{"formula": "diamond cubic Si", "sg": "Fd-3m", "case": "Au on Si's site next to B on Si's site, charge 0, spin 1, about C1 symmetry, nucleus: Si with 4 Si at 2.35 to 2.36 Å, 6.81 Å from the atom with the most spin", "xc": "r2SCAN on HSE06 geometries", "remark": "the ground state is unsure", "spin-up minus spin-down electron count in the atom's Voronoi cell [electrons]": 0.031}